Calculated properties

1. GaAl2P2Sb (Cm), neutral Ga interstitial, 54-atom cell: HSE computed widest gap near the Fermi level 1.379 eV, computed gap between filled and empty levels 0.000 eV
2. CdPSe2S (C2/m): rVV10 (remark: doubtful) hole mass (harmonic mean over directions) 0.675 m_e
3. TaNbCN (P3m1), neutral missing tantalum atom (next to 3 C and 3 N), pure-element reservoirs, 48-atom supercell: SCAN+rVV10 (remark: doubtful: it includes the strain energy of another functional's geometry) defect formation energy 3.5 eV
4. mercury zinc sulfide HgZn2S3 (Imm2), (100) surface plane, film thickness 3.9 Å: r²SCAN ionization energy 6.1 eV
5. copper platinum antimonide CuPtSb (Cmce), (110) surface plane, film thickness 9.8 Å: GGA-PBEsol density of states within about 0.2 eV of the Fermi level 0.434 states/eV per atom
6. fergusonite lutetium niobate (C2/c), phosphorus substitutional on oxygen (4-fold site), 3.12% P doping: GGA-PBEsol net spin moment of the cell 1 μB, largest spin moment on one atom 0.364 μB
7. In2Ga2S3Te (Pm), magnesium substitutional on indium (6-fold site), 1 out of 8: r²SCAN lattice constant a 4.948 Å, lattice constant b 3.804 Å, lattice constant c 10.49 Å, mean distance from the doped site to its 6 nearest neighbours 2.910 Å, change in volume per atom -1.979 %
8. Ba-Sr-Zn compound Ba4SrZn5 (P4/mmm), (101) surface plane, film thickness 11.6 Å: r²SCAN (remark: doubtful) density of states within about 0.2 eV of the Fermi level 0.835 states/eV per atom